transition-state theory on optB88-vdW//r2SCAN+rVV10 run on a-SiO₂ with an OH site density of 4.1 sites/nm², methoxo(methyl)bis(methylcyclopentadienyl)hafnium adsorbed on a full inhibitor layer of (dimethylamino)trimethylsilane (bound by SiMe3(NMe2) + H* → SiC3H9* + C2H7N; 2.8 per nm²), less one molecule per cell,, 1.45 nm² cell, gas at 10 Pa (remark: not checked against measurements; one patch of a glass that a learned potential made; the slab has a lower form; with estimated vibrations) finished: log10 of the equilibrium fractional coverage of the molecular (non-dissociated) precursor state at 250 °C, ignoring its reactions = -3.6
transition-state theory on optB88-vdW//r2SCAN+rVV10 run on a-Al₂O₃ with an OH site density of 7.2 sites/nm², MoOCl4 adsorbed on a full inhibitor layer of butylphosphonic acid (bound by BuPO3H2 + OH* → PC4H10O3* + H2O; 5.4 per nm²), 1.11 nm² cell, gas at 10 Pa (remark: not checked against measurements; one patch of a glass that a learned potential made; the reference layer relaxed to a lower form; the slab has a lower form; with estimated vibrations) finished: log10 of the equilibrium fractional coverage of the molecular (non-dissociated) precursor state at 400 °C, ignoring its reactions = -8.5
transition-state theory on rev-vdW-DF2//r2SCAN+rVV10 run on bare tungsten(110), MoOCl4 adsorbed on a full inhibitor layer of aniline (bound by aniline → C6H6N* + ½ H2; 2.0 per nm²), 1.48 nm² cell, gas at 10 Pa (remark: not checked against measurements; with estimated vibrations) finished: log10 of the equilibrium fractional coverage of the molecular (non-dissociated) precursor state at 400 °C, ignoring its reactions = 0.0
transition-state theory on r2SCAN+rVV10 run on TiN(111), with a full layer of NH in the places of the next N, H2 adsorbed, 0.93 nm² cell, gas at 10 Pa (remark: not checked against measurements) finished: log10 of the equilibrium fractional coverage of the molecular (non-dissociated) precursor state at 250 °C, ignoring its reactions = -7.8
transition-state theory on r2SCAN+rVV10 run on bare copper(111), tetrakis(dimethylamido)hafnium adsorbed on a full inhibitor layer of 1,2,4-triazole (bound by triazole → C2H2N3* + ½ H2; 5.4 per nm²), less one molecule per cell,, 1.48 nm² cell, gas at 10 Pa (remark: not checked against measurements; a better pose may have been missed; the inhibitors move aside, over an unknown barrier; with estimated vibrations) finished: log10 of the equilibrium fractional coverage of the molecular (non-dissociated) precursor state at 250 °C, ignoring its reactions = -4.1
transition-state theory on r2SCAN+rVV10 run on bare ruthenium(0001), MoCl5 adsorbed on a full inhibitor layer of ethanol (bound by EtOH → C2H5O* + ½ H2; 5.7 per nm²), 1.57 nm² cell, gas at 10 Pa (remark: not checked against measurements; it binds more strongly between the inhibitors; the adsorbed precursor is ionized, so this holds only at about one per cell; with estimated vibrations) finished: log10 of the equilibrium fractional coverage of the molecular (non-dissociated) precursor state at 400 °C, ignoring its reactions = -0.8
transition-state theory on HSE06-D3(BJ)//r2SCAN+rVV10 run on amorphous Si₃N₄ with surface densities of 4.3 NH₂ and 4.3 NH per nm², bis(acetylacetonato)dioxomolybdenum adsorbed on a full inhibitor layer of acetic acid (bound by AcOH + NH2* → C2H3O2* + NH3; 4.3 per nm²), 1.16 nm² cell, gas at 10 Pa (remark: not checked against measurements; one patch of a glass that a learned potential made; the slab has a lower form; with estimated vibrations) finished: log10 of the equilibrium fractional coverage of the molecular (non-dissociated) precursor state at 250 °C, ignoring its reactions = -4.9
transition-state theory on r2SCAN+rVV10 run on a-HfO₂ with an OH site density of 6.7 sites/nm², (cyclopentadienyl)tris(dimethylamido)hafnium adsorbed on a full inhibitor layer of 2,2,6,6-tetramethyl-3,5-heptanedione (enol) (bound by Hthd + OH* → C11H19O2* + H2O; 1.7 per nm²), 1.19 nm² cell, gas at 10 Pa (remark: not checked against measurements; one patch of a glass that a learned potential made; with estimated vibrations) finished: log10 of the equilibrium fractional coverage of the molecular (non-dissociated) precursor state at 250 °C, ignoring its reactions = -8.7